Compound; Space group; Theory; E_form [eV per atom]
Sr₂CaUN₄; P2/m, monoclinic; DFT (r2SCAN); -1.34
La₂IrPt₃Si₄; P4̄m2, tetragonal; DFT (r2SCAN); -1.17
LaCoN₃; P1̄, triclinic; DFT (r2SCAN); -0.60
Bi₂MgNiO₆; P2₁/c, monoclinic; r²SCAN+U; -1.50
ordered Ti₃Ga₀.₂₅Al₀.₇₅; Pmmm, orthorhombic; DFT (r2SCAN); -0.26
CsNa₂SbBr₆; R3, rhombohedral; r²SCAN+rVV10; -1.38
EuRu4P12; Im-3; DFT (r2SCAN); -0.72
NaBa₂NpO₆; Fm3̄m, cubic; DFT (r2SCAN); -2.90
NaTlBaCl6; P312; r²SCAN+rVV10; -1.86
CsHgRuCl6; P312; r²SCAN+rVV10; -1.16
RbSrAsCl₆; P312, trigonal; r²SCAN+rVV10; -1.82
C₁₂H₁₄N₂O₂S; P2₁, monoclinic; r²SCAN+rVV10; -0.17
NiCo₂Se₄; Fd3̄m, cubic; DFT (r2SCAN); -0.36
Mg₆Au₅In; Immm, orthorhombic; DFT (r2SCAN); -0.53
CdIn₄P₄S; R3m, rhombohedral; r²SCAN+rVV10; -0.43
Ra₃Y₂Cu₂PtO₁₀; C2/m, monoclinic; DFT (r2SCAN); -2.34